First-principles data

reaction Ni(cyclo[CCHCHCHCH])(NO)* → Ni(NO)* + cyclo[CCHCHCHCH]* on Ni/Si-terminated NiSi(010) (axes b < a < c); r2SCAN+rVV10//rev-vdW-DF2 (remark: this method puts whole depositions too far uphill; an adsorbate's ring lies on the surface, and has nearly left its metal); reaction energy at infinite separation of the adsorbed species: -0.11 eV
(111) surface of cubic bixbyite In2O3, initially clean, following adsorption of 6.8 HCl nm⁻², reaction HCl(g) → HCl(surface, split or whole), 1.78 nm^2 surface supercell; r2SCAN+rVV10 (remark: not checked against measurements; a rebuilt layer, which a real surface needn't reach); mean reaction energy between zero coverage and this coverage: -1.66 eV; mean ΔE_rxn from 5.1 nm⁻² up to this coverage: -1.09 eV
SiO2(101) (α-cristobalite, single SiOH: 4.9 nm⁻²), C atom (in C4H12NO3Si; bonded to H, N, O and C) of the adsorbed product of the step O-SiH2(NEt2)* + O3 → O-SiH2(NEtCHMe-OOOH)* (earlier: SiH2(NEt2)2 binds at O-H and loses NEt2 as HNEt2), areal coverage of 0.61 per square nanometer; r2SCAN ΔSCF on r2SCAN+rVV10 geometries (remark: its lab check passed, but had no case like this; the product may have lower forms); binding energy Eb of the carbon 1s level with respect to the vacuum level of the surface without adsorbates (calibrated to one measured line): 293.06 eV
clean Rh(111) surface, N atom (bonded to 2 C and Al, and to Rh of the surface; one of 3 alike) of intact adsorbed Al(NMe2)3, areal coverage of 1.01 per square nanometer; PBEsol ΔSCF on r2SCAN+rVV10 geometries (remark: its lab check passed, but had no case like this); N 1s BE (vs. EF, one-point calibration to experiment): 398.73 eV